Computed values

HfSi2Ta3 (No. 42) was studied in r²SCAN, where its elastic modulus c44 equals 96.1 GPa, its elastic modulus c55 equals 158 GPa and its elastic modulus c66 equals 159 GPa.